| Compound | Space group | Case | Method | Remark | Result |
|---|---|---|---|---|---|
| KInSe2 | R-3m | on the lattice of AgInSe2 | SevenNet-l3i5 (machine-learned potential) | - | elastic constant C44 41.94 GPa; Poisson's ratio (Hill average) 0.381; longitudinal speed of sound in a polycrystal 4.669 km/s; transverse speed of sound in a polycrystal 2.051 km/s; elastic Debye temperature 241.8 K |
| Ti₃CrTe₆ | R3̄, no. 148 | - | LDA | doubtful: the run may have ended in a false, metastable or unconverged electronic or spin state | volume 22.4 Å³/atom |
| Ga₄PAsSb₂ | Amm2, no. 38 | pressurized to 1 GPa | PBEsol | - | bulk modulus 66 GPa |
| ZrPtSe₂Te₂ | P3̄m1, no. 164 | - | rev-vdW-DF2 | - | volume 24.8 Å³/atom |
| VMn₃ | Pm3̄m, no. 221 | - | MACE-MPA-0 (machine-learned potential) | - | elastic constant C11 96.74 GPa; elastic constant C12 140.1 GPa; elastic constant C44 84.92 GPa |
| GaAlPAs | Pmm2, no. 25 | - | WC | - | calculated smallest direct gap 1.328 eV |
| HgGe₂O₅ | P1̄, no. 2 | - | TPSSh | - | calculated band gap 2.01 eV |
| MnFe | Cmmm | - | MEAM (force field) | - | volume 12.1 Å³/atom |
| WMoRuCu | Pmm2, no. 25 | - | SevenNet-l3i5 (machine-learned potential) | - | formation energy 0.19 eV/atom |
| In₄AlAsSb₄ | R3m, no. 160 | (0001) biaxial strain, ε_∥ = -1.5%, ε_⊥ = 0 | r2SCAN | - | mean distance to the nearest neighbour 2.694 Å; shortest distance from As to its first shell of neighbours 2.449 Å; longest distance from As to its first shell of neighbours 2.696 Å |
| Cd2Ta3O8 | C2/m | on the lattice of Mg2Ta3O8 | PBEsol | - | density of states within about 0.4 eV of the Fermi level 0.295 states/eV per atom |
| Te2O3F2 | P-1 | +3.6% uniaxial strain along [100] | LDA (VWN) | - | calculated smallest direct gap 3.488 eV |
| TaMnPd₆ | P4/mmm, no. 123 | pressurized to 5 GPa | r2SCAN | - | net magnetic moment 0.58 μB/atom |
| Mg2SnSiN4 | I-42m | +1% uniaxial strain along [001], other dimensions held | vdW-DF2 | - | median energy of the optical transitions 7.107 eV |
| Hf2SnO | Cc | - | HSE06 | - | volume 18.2 Å³/atom |
| Hf2SnSSe5 | P3m1 | - | r2SCAN0 | - | calculated band gap 1.98 eV |